Simulation summary

| compound | symmetry | system | theory | remark | surface energy [J/m2] |
|---|---|---|---|---|---|
| TiTaGe2Si2 | C2 | (100) surface, 8.5 Å film | DFT (LDA) | doubtful: it includes the strain energy of another functional's geometry | 2.0 |
| (110) chalcopyrite cadmium tin arsenide surface | - | 4.3 Å thin film | DFT-PBE | doubtful: it includes the strain energy of another functional's geometry | 0.4 |